We ran rVV10 on monoclinic SnPb₃F₄Br₄ (space group Cm, no. 8) (+0.8% axial strain in the [010] direction) and found that its a-axis lattice constant is 12.23 angstrom, its unit-cell edge length b is 9.086 angstrom, its length of lattice vector c is 6.559 angstrom, its calculated density is 5.836 g/cm³, its mean nearest-neighbor separation is 2.587 angstrom and its minimum first-shell distance around Sn is 2.208 angstrom.

We ran DFT-r2SCAN on trigonal Ni₂AuSn₂ (space group P3m1, no. 156) (pressure: 3 GPa) and found that its a-axis lattice constant is 4.256 angstrom, its length of lattice vector c is 5.273 angstrom, its calculated density is 11.07 g/cm³, its mean nearest-neighbor separation is 2.561 angstrom, its minimum first-shell distance around Ni is 2.484 angstrom and its first-shell Ni bond distance (max.) is 2.802 angstrom.